First-principles data

At the r2SCAN level, VP2 (No. 12) shows a ρ of 4.59 g/cm³, a signed distance to the hull of all other phases (positive above) of -4 meV atom⁻¹, a cohesive energy (E_coh) of 4.47 eV per atom and a Fermi-level density of states of 0.11 per eV per atom. In experiments on it, the density is 4.557 g/cm³ (X-ray).
At the G0W0 with spin-orbit coupling level, Ba2NbN3 (No. 15) shows a calculated band gap Eg of 3.03 eV.